GaAl4Zn3 (R-3m, no. 166), +3.6% shear strain between [1-100] and [11-20] by DFT-PBEsol => computed VBM–CBM gap 0.00 eV
Pt5AgNi (R3m, no. 160) by SOGGA (remark: doubtful: it includes the strain energy of another functional's geometry) => heat of formation 0.05 eV atom⁻¹
Al3RhCu2 (P4/mmm, no. 123) by BEEF-vdW => electronic DOS in a window of about ±0.2 eV centered on the Fermi energy 0.360 states/eV per atom
LaCuAl4Ge2 (R-3m) by r2SCAN+SOC => heat of formation -0.45 eV atom⁻¹